Calculated properties

Within DFT (PBEsol), LiLu2NbO6 (R3) (using the LiSc2NbO6 cell parameters) is found to have a computed direct band gap of 3.861 eV.
Within HSE06 hybrid DFT, Mo2Co2PtNi (P4/mmm) (using the Fe2Co2PtNi cell parameters) is found to have a minimum optical phonon frequency ω_min at the Γ point (imaginary modes negative) of 90.15 cm^-1.
Within r2SCAN meta-GGA, InGaNSb (R3m) is found to have a computed band gap of 0.00 eV.
Within PET-OMat-S+D3(BJ) (machine-learned potential), Rb2PdH6 (Fm-3m) is found to have a volume of 16.5 Å^3/atom.